Calculated properties

## AgVF6(100) surface (#12), 7.8 Å film
MS1 results
electron affinity χ: 6.40 eV

## LaPd2Ga (P63/mmc)
MACE-MPA-0 (machine-learned potential) results
cell volume per atom: 21.1 Å³/atom

## calcite-type scandium borate
DFT-r2SCAN results
max. Γ phonon freq. (computed cell): 1235 cm⁻¹

## B2PSb(11-20) surface (#160), 6.9 Å film
DFT-HSE06 results
calculated energy band gap: 1.04 eV

## RhPt2Zn4 (I4/mmm), neutral N interstitial, 28-atom cell
vdW-DF-cx results
density of states within about 0.4 eV of the Fermi energy: 0.299 states/eV per atom

## Sc3Pd2Al3Si(10-10) surface (#189), 12.2 Å film
DFT-HSE06 results
remark: doubtful: it includes the strain energy of another functional's geometry
surface formation energy: 1.59 J m⁻²

## Ca3VN3 (Cmcm), Cr substituting for V, 1 in 4
DFT-HSE06 results
calculated widest band gap in the vicinity of the Fermi level: 1.708 eV
calculated E_gap (HOMO-LUMO): 1.708 eV
total spin moment per cell: 1 μ_B
maximum spin magnetic moment on a single atom: 0.864 μ_B

## chalcopyrite ZnGeP2 (I-42d), As substituting for Zn, 1 in 8
DFT-r2SCAN results
substitution energy E_sub: 3.48 eV

## AgIn8 (I4/mmm), (100) surface, 19.6 Å film
DFT-HSE06 results
remark: doubtful: it includes the strain energy of another functional's geometry
surface formation energy: 0.42 J m⁻²

## Tl2HSI (#99)
DFT-r2SCAN results
lattice parameter along the a axis: 5.951 Å
unit-cell parameter c: 4.218 Å

## Nb3WSi2C6 (P3m1), neutral Si vacancy (site 1 of 2), 36-atom cell, from the pure elements
revTPSS results
remark: doubtful: it includes the strain energy of another functional's geometry
E_f: 3.99 eV

## NdCuAl3(100) surface (#107), 6.3 Å film
DFT-PBEsol results
electron work function: 3.83 eV

## ScInN2(11-20) surface (#156), 7.1 Å film
DFT-r2SCAN results
electron affinity χ: 3.27 eV

## W2Rh9Zn (#123)
DFT-r2SCAN results
density of states within about 0.4 eV of the Fermi energy: 0.716 states/eV per atom

## CsVSe3(110) surface (#20), 19.4 Å film
DFT-r2SCAN results
surface formation energy: 0.15 J m⁻²

## BaMgAl2Si (#44), V_Al^× (4-fold site), 25-atom cell
DFT-r2SCAN results
mean outward displacement of first-shell atoms from the defect site: 0.165 Å
max. displacement of host atoms: 0.236 Å